Computed values

CAM-B3LYP run on Zn4HgSSe4 in R3m, -1% (10-10) biaxial strain finished: theoretical minimum direct band gap = 3.666 eV, strain energy = 1.752 meV atom⁻¹, average in-plane stress (σxx + σyy)/2 (tensile > 0) = -1.190 GPa